Computed values

r²SCAN gives Li<sub>2</sub>PbHfF<sub>8</sub> (I-4, no. 82) a theoretical band gap of 6.3 eV. r2SCAN+rVV10 predicts that Ge<sub>2</sub>SiF<sub>8</sub> (C2/m, no. 12) has an effective mass of electrons in the layer plane of 3.6 m_e, a density of states effective mass for electrons of 5.0 m_e, an effective conduction band density of states (300 K) of 2.8e+20 cm^-3, an energy distance from the lowest conduction band to the next of 0.56 eV, a hole effective mass m<sub>p</sub>* of 3.4 m_e and an intralayer hole effective mass of 3.8 m_e. r²SCAN predicts that La<sub>2</sub>MnAl<sub>3</sub> (P6<sub>3</sub>/mmc, no. 194) has a theoretical band gap of 0.0 eV. r²SCAN predicts that Hf<sub>2</sub>TiPt (P4/mmm, no. 123) has a DOS at the Fermi level (SOC included) of 0.56 per eV per atom and a cohesive energy per atom with spin-orbit coupling (SOC) of 6.05 eV/atom. r²SCAN gives La<sub>2</sub>Pd<sub>4</sub>InSn<sub>3</sub> (P-4m2, no. 115) an ε<sub>2</sub> at 3 eV excluding the intraband (Drude) term of 8.1 and an ε<sub>2</sub> at 5 eV excluding the intraband (Drude) term of 7.0. r²SCAN gives YMg2Si2 (P4/mmm) a R at λ = 450 nm of 53 %, a R at λ = 550 nm of 50 %, a R at λ = 633 nm of 47 % and a R at λ = 650 nm of 47 %. r2SCAN+rVV10 gives BiPt<sub>4</sub>Te<sub>8</sub> (R-3m, no. 166) a V<sub>zz</sub> at the Bi nucleus of -25.3 ×10²¹ V/m², an asymmetry parameter η of the Bi EFG tensor of 0.00, a Bi quadrupolar coupling magnitude of 258 MHz and a highest-frequency Bi NQR line of 42.9 MHz. r²SCAN predicts that Sc<sub>2</sub>IrAl<sub>3</sub> (R-3m, no. 166) has a λ at the reflectance dip of 650 nm and a reflectance at the local minimum of the reflection spectrum of 55 %.